Si(100)-(2×1):H (one H per dimer atom), reaction Si-H* + SiH2Me2 → Si-SiHMe2* + H2 (ligand exchange on a hydrogen-ended surface), simulation cell of area 1.18 nm² by r2SCAN+rVV10 (remark: its k-points omit Γ, so the gap may be too wide) => calculated thin-slab E$_g$ including surface states prior to reaction 1.69 eV, calculated thin-slab E$_g$ at the TS including surface states 1.19 eV, calculated gap between the highest occupied and lowest unoccupied levels of the reacted thin slab (surface states included, any gaseous product removed) 1.69 eV
α-quartz SiO2 (P3221), As on Si's site next to Hf on Si's site, charge 0, spin 1/2, about C1 symmetry, nucleus: O with 2 Si at 1.62 to 1.63 Å, 4.23 Å from the atom with the most spin by PBEsol on HSE06 geometries (remark: this charge is never the stable one) => isotropic hyperfine parameter a for ¹⁷O -3.53 MHz, anisotropic ¹⁷O hyperfine coupling constant b (A∥ = a + 2b) -3.35 MHz, e²qQ/h for ¹⁷O -4.83 MHz, integrated spin magnetization in the atom's Voronoi volume 0.019 electrons
4-layer stack of WSi2N4 in AbBcBbA CaAbAaC AbBcBbA BcCaCcB stacking, registry given bottom first, anions in caps by rev-vdW-DF2 (remark: not checked against measurements) => calculated E$_g$ 1.77 eV
Zr–O bond cleavage in Zr(OH)$_3$-OZr(OH)$_3$ (a cluster model of ZrO$_2$) by HF$_2$⁻ in aqueous solution, 4 added explicit waters, c(etchant) = 1 mol/L, via initial addition of the new group to the metal by ωB97M-V/SMD//B3LYP-D4 (remark: this method missed its lab check; includes the metal's uptake of water; the metal may hold too few waters; forms with a further bridge, which can be much lower, were left out) => ΔE$_{el}$(separated reactants → reactant complex) -174.3 kJ/mol, electronic energy of the first saddle point (Zr–F bond formation) measured from the separated reactants -162.1 kJ/mol, electronic energy of INT1 (scissile bond intact, new group other than water bound to the metal) relative to the isolated reactants -212.3 kJ/mol, electronic energy of the second transition state relative to the separated reactants (Zr-F forms and Zr-O breaks) -184.6 kJ/mol, second-intermediate electronic energy (bond not yet cleaved, incoming non-water group coordinated to the metal, zero at infinitely separated reactants) -238.4 kJ/mol, electronic energy of the third transition state relative to the separated reactants (Zr-O forms and Zr-O breaks) -182.3 kJ/mol
GaAs(110) (clean surface), F atom (bonded to Ga of the surface) of reacted ClF3 (split into Cl (on As), F (on As) and 2 × F (on Ga)), coverage 0.74 × 10¹⁴ cm⁻² by r2SCAN+rVV10 (remark: other products may be lower) => distance from adsorbate F to the bonded surface Ga atom 1.79 angstrom, vertical distance above the highest heavy atom of the adsorbate-free surface 0.8 angstrom
amorphous HfO$_2$ with 6.7 OH groups/nm², Si atom (in SiH3; bonded to 3 H, and to O of the surface) of reacted SiH3Cl (split into SiH3 (on O) and Cl (on Hf)), coverage 0.84 × 10¹⁴ cm⁻² by HSE06 ΔSCF on r2SCAN+rVV10 geometries (remark: its lab check passed, but had no case like this; one small patch, and a learned potential made the glass; other products may be lower) => Si 2p3/2 BE (vs. E$_{vac}$ of the adsorbate-free surface, one-point calibration to experiment) 105.90 eV
C$_2$H$_2$ adsorbed on Ru/Si-terminated CsCl-type RuSi(110) precovered with 14.4 Si per nm², A = 0.97 nm² by rev-vdW-DF2 (remark: this method missed its lab check on clean surfaces; the surface itself rearranges; an adsorbed state may be short-lived) => energy of adsorption (negative = exothermic) -2.44 eV, shift in adsorption energy vs. the clean surface (positive if weaker) -0.57 eV
O_i near the o-Hf$_{0.5}$Zr$_{0.5}$O$_2$(100)/a-SiO$_2$ interface, d = 0.8 Å into a-SiO$_2$ (interface 2), coordination 1 O + 1 Si for charge +2 and 1 Hf + 2 Si for charge -2 by DFT-HSE06 (remark: one site in one model; its rebonding leaves an atom further out short of a bond) => total spin magnetisation in charge state +2 0.00 μ_B, nearest-neighbor distance of the O atom, to O, charge state +2 1.395 angstrom, net atomic charge on the O atom from IAO population analysis, charge state +2 -0.45 e
W at the (114)[1-10] Σ9 STGB of fcc Ir, 0.8 at/nm² of solute by DFT-PBEsol (remark: the same calculation in r2SCAN missed its lab check; a lower structure may exist) => impurity segregation energy at its preferred segregation site, relative to its preferred site in bulk iridium (negative if bound) -0.46 eV
amorphous In-Ga-Zn oxide (In:Ga:Zn = 3:2:1), H atom (of a hydroxyl; nearest O at 0.995 and 1.76 Å; its O has Ga at 1.86 Å (which has 4 O), In at 2.19 Å (6 O)) at interstitial H (charge +1; as a hydroxyl; nearest metals Ga at 2.5 Å, In at 2.7 Å, Zn at 2.8 Å, Ga at 3.1 Å and In at 3.1 Å) by DFT-r2SCAN (remark: such values missed their lab check, which had only other elements; a learned potential made the glass; includes a lasting rearrangement of the glass) => ²H quadrupole coupling constant C_Q 0.209 MHz, asymmetry parameter of the nuclear quadrupole interaction 0.07
P42/nmc-phase Hf$_{0.5}$Zr$_{0.5}$O$_2$ whose cation sites are 6.25% Mg and whose O sites are 3.12% vacant, the vacancies compensating the dopant, epitaxially strained to the (111) plane of the polar phase at -2% biaxial strain, in its own lowest-energy orientation, single Hf$_{15}$Zr$_{15}$Mg$_2$O$_{62}$ SQS by r2SCAN+rVV10 (remark: the tetragonal cell is distorted, and is tetragonal only on average) => mean Z* of Mg 2.27 e, mean Z* of Hf 5.16 e, mean Z* of Zr 5.25 e, mean Z* of O -2.59 e
Ta$_2$C (P-3m1), Nb hopping between interstitial positions by RPBE on r2SCAN geometries (remark: not checked against measurements; a lower, disordered structure isn't counted) => in-plane migration barrier, (001) plane 2.49 eV, barrier to long-range 3D migration 2.92 eV, highest saddle-point energy along the Nb diffusion path relative to bulk Nb 10.63 eV
amorphous In-Zn oxide (In:Zn = 1:2), In atom (bonded to 5 O; to 6 O without the defect; 2.61 Å from the defect) at an O vacancy (charge 0; the missing O was bonded to 2 In and 2 Zn; nearest metals Zn at 2.1 Å, Zn at 2.2 Å, In at 2.3 Å, In at 2.6 Å and Zn at 3.3 Å) by DFT-r2SCAN (remark: not checked against measurements; a learned potential made the glass; with the core hole its sign may differ) => initial-state In 1s core-level shift (CLS) from the mean In binding energy in the defect-free film 0.00 eV, initial-state ΔBE(In 1s) vs. the same atom without the defect 0.33 eV
H interstitial near the amorphous HfO$_2$/amorphous Al$_2$O$_3$ interface, amorphous HfO$_2$ layer, 5.8 Å away from interface 1, bonded to 1 oxygen when the charge is +1 and to 3 hafnium when it is -1 by HISS (remark: one site in one model; the H stays a proton, with its electrons on the stack's own atoms; its depth differs with its charge; the same calculation in HSE06 missed its lab check) => U_eff (q = 0) -1.40 eV
a-InGaZnO (In:Ga:Zn = 2:1:2), O atom (bonded to 2 In and 1 Ga at 1.91 to 2.15 Å), quenched structure 6, no defects by r2SCAN with semicore states (remark: such values missed their lab check; a learned potential made the glass; the sign means little, as η is near 1) => ¹⁷O quadrupolar coupling constant C_Q -2.79 MHz
ZrO$_2$ glass, reaction Zr-O + H2S → Zr-SH + H-O of one molecule with one Zr-O bond, single typical site: bond length 2.04 Å, Zr under attack with 6 O neighbors, departing O with 3 Zr neighbors and angles to the bond of 106° and 142° by rev-vdW-DF2 on r2SCAN+rVV10 geometries (remark: the same calculation in r2SCAN+rVV10 missed its lab check on reaction energies; a learned potential made the glass; other bonds change too; the search is unsure in glasses with a metal; the attacked bond doesn't fully break) => energy of the product minus that of the free molecule plus the empty glass 1.55 eV
SiH$_4$* → SiH$_3$* + H* on NiSi(111) (Ni/Si-terminated) with 0.6 nm⁻² of preadsorbed 1,4-diisopropyl-1,4-diazabutadiene, 1.54 nm² cell, iPr-dad: 1,4-diisopropyl-1,4-diazabutadiene by rev-vdW-DF2 (remark: not checked against measurements) => reaction energy E$_{rxn}$, non-interacting separate adsorbates -1.24 eV
monoclinic Ga$_2$O$_3$, Ag$_\text{Ga}$ defect, charge +1, spin 1/2, on the Ga site with 6 O at a mean 2.00 Å, about C1 symmetry, nucleus: Ga with 6 O at 1.93 to 2.04 Å, 4.97 Å from the atom with the most spin by PBEsol on HSE06 geometries (remark: the isotropic part lacks core polarization) => isotropic hf interaction constant a of ⁶⁹Ga -19.3 MHz, dipolar hyperfine coupling T(⁶⁹Ga) (A∥ = A$_{iso}$ + 2T) 0.66 MHz
a-InGaZnO (In:Ga:Zn = 5:1:6), In atom (bonded to 5 O; 3.17 Å from the defect) at an O vacancy holding two H (charge +2; as one H on metal and a hydroxyl; the missing O was bonded to 1 In and 2 Zn; nearest metals Zn at 1.9 Å, Zn at 2.0 Å, In at 2.2 Å, Zn at 2.7 Å and Zn at 3.1 Å) by HSE06 on r2SCAN geometries (remark: such values missed their lab check, which had only other elements; a learned potential made the glass; the sign means little, as η is near 1) => ¹¹⁵In nuclear quadrupole coupling constant (C_Q) 263 MHz
ordered Mg$_{0.75}$Cd$_{0.25}$Te (P-43m), Na$_\text{Cd}$ defect, ordered alloy by r2SCAN+rVV10 with HSE06 band edges + a polaron self-interaction correction (remark: not converged with the cell's size; this method missed its lab check on levels) => ZPL (e⁻ capture at q = 0) 2.08 eV, Franck–Condon relaxation energy on electron trapping by the 0 charge state 0.40 eV, mean phonon energy of the q → q − 1 electron-capture transition with q = 0 24 meV, Huang–Rhys factor S (lower bound, electron capture, q = 0) 16.9, classical CC-diagram barrier to nonradiative electron trapping by a defect of charge 0 1.77 eV, free-to-bound emission linewidth at 300 K (electron capture in charge state 0) 0.35 eV
Si$_2$H$_6$* → SiH$_3$SiH$_2$* + H* step on Si-terminated t-WSi$_2$(112) at a CO precoverage of 9.6 nm⁻², A = 1.24 nm² by harmonic transition-state theory on RPBE//rev-vdW-DF2 (remark: the surface itself rearranges; the layer rearranges into a lower form than its reference; an adsorbed state may be short-lived; the layer has a lower arrangement that the search missed; counts from the reactant's rearranged layer; the search may have missed a lower arrangement of the layer; may include a further rebuilding of the surface; the layer is metastable; the reactant is unbound in this method, so this means little) => log10 of the rate constant of the forward reaction in s⁻¹ at 200 °C -2.9, log10 of the rate constant of the forward reaction in s⁻¹ at 300 °C -0.2, log10 of the rate constant of the forward reaction in s⁻¹ at 400 °C 1.6
TiSi$_2$ (Cmcm), Ir diffusing by the vacancy mechanism, on the Ti site, paired with a V_Ti, axes a < c < b by PBEsol on r2SCAN geometries (remark: the same calculation in r2SCAN missed its lab check) => E$_a$ for diffusion at constant c$_v$ 4.00 eV
rutile TiO$_2$, Rh$_\text{Ti}$ defect, total spin moment of 3 μB in the +2 charge state and 2 μB in the +1 charge state by DFT-HSE06 (remark: depends on the cell's size; such values missed their lab check) => effective vibrational energy ħΩ of the charge +2 state along the +2/+1 configuration coordinate 27 meV, reorganization energy in charge state +1, from the optimized geometry of charge state +2 0.82 eV, S (q = +1, from the q = +2 geometry) 29, effective vibrational energy ħΩ of the charge +1 state along the +2/+1 configuration coordinate 22 meV, free-to-bound emission linewidth at 0 K (electron capture in charge state +2) 0.43 eV
Si replacing C near the SiO$_2$/4H-SiC interfaces on both polar faces (model 3), SiO$_2$/4H-SiC(000-1) (C face) interface 2, site in the 4H-SiC 0.5 Å from the interface, 4 Si neighbours by DFT-r2SCAN (remark: one site in one model; includes a wider rearrangement of the stack; not converged with the cell's size; the same calculation in HSE06 missed its lab check) => (+1/0) charge transition level above the VBM of 4H-SiC 0.33 eV
reaction Co(acac)3* → Co(acac)2* + acac* on Si-terminated CoSi2(111) precovered with 4.0 Si per nm², 1.49 nm² cell, acac: acetylacetonate by rev-vdW-DF2 (remark: DFT didn't follow the whole path) => d$_{TS}$(Co-O), breaking bond 1.96 angstrom, TS imaginary mode frequency with a frozen slab (absolute value) 16 cm⁻¹, net Bader charge on the adsorbate in the activated complex -1.00 e, E$_{ZPE}$(TS) − E$_{ZPE}$(IS) 0.01 eV
SiH$_4$* → SiH$_3$* + H* on Si-terminated Mo$_3$Si(110) with 17.7 Si/nm² preadsorbed, A = 1.35 nm² by r2SCAN+rVV10//rev-vdW-DF2 (remark: the same calculation in rev-vdW-DF2 missed its lab check on clean surfaces' barriers; the saddle has no imaginary mode on a rigid slab; the search may have missed a lower arrangement of the layer) => intrinsic activation energy of the surface step, from the adsorbed reactant 0.80 eV, transition-state energy relative to the gas-phase reactant 0.48 eV
a bilayer of α-In2Se3-type Al2Se3 (fourfold side up) on α-In2Se3-type Al2Se3 (fourfold side down) in AbBcA CaBbC stacking, sites lettered from the bottom, anions in capitals by optB86b-vdW (remark: not checked against measurements) => in-plane rigid-layer mode frequency 12.4 cm⁻¹, wavenumber of the rigid-layer breathing mode 26.3 cm⁻¹
elementary step SiH$_3$N(CH$_3$)$_2$(ads) → SiH$_2$N(CH$_3$)$_2$(ads) + H(ads) on CH$_2$CHCH$_2$-precovered (2.9 nm⁻²) δ-Ni$_2$Si(100) with Ni termination, indexed in the b < a < c setting, A = 1.05 nm² by harmonic transition-state theory on RPBE//rev-vdW-DF2 (remark: the layer rearranges into a higher form than its reference, and a lower one may exist; it may split as it lands; may be too fast, as any rise to the separated fragments isn't counted) => log10 of the rate constant of the forward reaction in s⁻¹ at 200 °C 12.2, log10 of the rate constant of the forward reaction in s⁻¹ at 300 °C 12.4, log10 of the rate constant of the forward reaction in s⁻¹ at 400 °C 12.5
gaseous MgCp(OtBu)⁺, doublet, cation of: (tert-butoxo)(cyclopentadienyl)magnesium by ωB97X-D3(BJ) => vibrational zero-point energy 5.692 eV
reactant adduct in the vapor-phase protolysis step Nb(CH$_3$O)F$_4$ + CH$_3$OH → Nb(CH$_3$O)$_2$F$_3$ + HF, S = 0 by ωB97M-V//ωB97X-D3(BJ) (remark: not checked against measurements) => H − H(separated reactants) at 298 K -90.3 kJ/mol
MgO, Al$_\text{Mg}$-V$_\text{Mg}$ complex, charge 0, spin 1/2, about Cs symmetry, nucleus: Mg with 6 O at 2.04 to 2.14 Å, 2.14 Å from the atom with the most spin, mean of 2 alike by DFT-HSE06 (remark: HSE06, which gave the structure, may spread the hole too far; its structure isn't quite that of the measured centre; the isotropic part lacks core polarization) => A$_{iso}$(²⁵Mg) 2.03 MHz, axial component b of the ²⁵Mg hyperfine tensor (A$_∥$ = A$_{iso}$ + 2b) -0.23 MHz
a-InGaZnO (In:Ga:Zn = 3:1:2), O atom (bonded to 2 In, 1 Ga and 1 Zn; 2.30 Å from the defect) at interstitial H (charge -1; as a hydroxyl; nearest metals Ga at 2.3 Å, In at 2.6 Å, In at 2.8 Å, In at 2.8 Å and Ga at 3.0 Å) by HSE06 on r2SCAN geometries (remark: such values missed their lab check; a learned potential made the glass; it may ionize in a larger cell; metals trap two of the electrons, and in HSE06 such forms are almost never as stable as charge +1) => ¹⁷O quadrupolar coupling constant C_Q 2.63 MHz